First-principles data

α-cristobalite SiO2(101) with a single-silanol surface concentration of 4.9 × 10¹⁴ cm⁻², reaction O-H* + BCl3 + MeNH2 → O-BCl2* + MeNH2·HCl (first ligand exchange), cell area 1.63 nm²; r2SCAN+rVV10 (remark: the saddle covers only a later part of the step); change in the cell's outward dipole (at the transition state, from the surface before the step) -0.02 e Å
Si0.5Ge0.5(100)-(2×1), with one H on each dimer atom, etch step H(g) → H (on the site's neighbour Ge), with the surface's Ge-Ge parted (the first reaction of H• near the Ge-Ge back bond of (*Ge)(*Si)GeH2; once the site has reacted with 1 H2), near the site: one Ge that starts bonded to Si at 2.39, Ge at 2.43, Ge at 2.44 and Ge at 2.45 Å, 1.22 nm² cell; r2SCAN+rVV10 (remark: one random arrangement of the alloy); change in the cell's outward dipole (with the products adsorbed, from the surface before the step) -0.06 e Å
otherwise bare GaN(11-20) surface, reaction N2H4(g) + Cl* → N2H3* + HCl(g) (exchange with a surface group; the molecule's H atom bonds to the surface group's Cl atom, and the rest of the molecule stays on the surface) at a surface Ga atom, H* on a neighboring N, 1.14 nm² periodic cell; r2SCAN+rVV10; change in the cell's outward dipole (after the step, with any gaseous product gone, from the surface before the step) 0.75 e Å
alpha-Al2O3(1-102) bearing 4.1 terminal OH/nm² and 4.1 bridging OH/nm², etch step *Al + *OH + HI(g) → *Al-I + H2O(g) (HI turning OH into H2O), cell area 1.22 nm²; r2SCAN+rVV10; change in the cell's outward dipole (after the step, with any gaseous product gone, from the surface before the step) -0.46 e Å
diamond(100)-(2×1) with 1 H per dimer carbon (2 per dimer), etch step (*C)2(*CH)CH + H2O(g) → (*C)(*CH)CH(OH) + *CH (H2O breaking the C-C back bond), cell area 1.01 nm²; r2SCAN+rVV10; change in the cell's outward dipole (at the transition state, from the surface before the step) -0.32 e Å; change in the cell's outward dipole (with the products adsorbed, from the surface before the step) 0.10 e Å
clean AlAs(110), reaction As4(g) → As4* (adsorption of a growth species), 1.36 nm² cell; r2SCAN+rVV10; change in the cell's outward dipole (with the molecule adsorbed, from the slab before adsorption) 0.30 e Å
Ge(111), with one H on each top Ge atom, etch step (*Ge)GeF3 → *GeF + GeF2(g) (GeF2 leaving; once the site has reacted with 2 HF), 1.25 nm² cell; r2SCAN+rVV10; change in the cell's outward dipole (at the transition state, from the surface before the step) -0.33 e Å; Hirshfeld charge of the reacting F atom (at the transition state) -0.25 e
bare β-Ga2O3(010), etch step *OH + *OH → *O + H2O(g) (H2O forming from OH and a neighbouring OH; once the site has reacted with 2 HF), 1.37 nm² cell; r2SCAN+rVV10 (remark: the saddle covers only a later part of the step; the surface is metastable, as it has a lower form); change in the cell's outward dipole (at the transition state, from the surface before the step) -0.04 e Å
H/Si(110) at a coverage of one H on every top-layer Si atom, etch step (*Si)(*SiH)2Si• + C2F6(g) → (*Si)(*SiH)2SiF + CF3(CF2)(g) (the dangling bond taking F from C2F6), cell area 1.25 nm²; r2SCAN+rVV10; change in the cell's outward dipole (at the transition state, from the surface before the step) 0.07 e Å; Hirshfeld charge of the reacting Si atom (at the transition state) 0.08 e; Hirshfeld charge of the reacting F atom (at the transition state) -0.15 e; Hirshfeld charge of the reacting C atom (at the transition state) 0.23 e; change in the cell's outward dipole (after the step, with any gaseous product gone, from the surface before the step) -0.09 e Å
hydrogen-terminated Si(001)-2×1 surface with an in-plane strain of −3.0%, neutral Bi atom on Si's site, cell area 2.22 nm²; r2SCAN+rVV10 (remark: a state is metallic, and so sensitive to the k-mesh); change in the cell's outward dipole (with Bi in the third atomic layer (between the dimer rows), from the slab with Bi in the ninth atomic layer) 0.36 e Å; change in the cell's outward dipole (with Bi in the third atomic layer (under a dimer row), from the slab with Bi in the ninth atomic layer) 0.36 e Å; change in the cell's outward dipole (with Bi in the fourth atomic layer (between the dimer rows), from the slab with Bi in the ninth atomic layer) 0.35 e Å; change in the cell's outward dipole (with Bi in the fourth atomic layer (under a dimer row), from the slab with Bi in the ninth atomic layer) 0.37 e Å; change in the cell's outward dipole (with Bi in the sixth atomic layer, from the slab with Bi in the ninth atomic layer) 0.19 e Å
β-Si3N4(0001) with surface group densities of 6.0 nm⁻² for NH2 and 6.0 nm⁻² for NH, etch step (*N)2(*NH)SiBr + H2O(g) → (*N)2(*NH)Si(OH) + HBr(g) (H2O replacing Br), cell area 1.50 nm²; r2SCAN+rVV10; change in the cell's outward dipole (after the step, with any gaseous product gone, from the surface before the step) 0.27 e Å